Computed values

When Se3 Ti1 in P21/m, #11 is calculated with Boltzmann transport at a constant relaxation time (r²SCAN's bands fitted to HSE06's, with spin-orbit coupling), the complexity factor with 10²¹ holes per cm³ at 600 K is 1.6.